Task: estimate the PET-OMat-S (machine-learned potential) result for InGa3P2Sb2 (space group P3m1) (+3% (0001) biaxial strain).
Answer: E_strain 17.01 meV atom⁻¹ and average of the two in-plane principal stresses (tension taken as positive) 3.232 GPa

Task: estimate the r2SCAN meta-GGA result for corundum V2O3 (space group R-3c) (+1% biaxial strain in the (11-20) plane) (remark: doubtful).
Answer: E_strain 1.077 meV atom⁻¹ and average of the two in-plane principal stresses (tension taken as positive) 2.181 GPa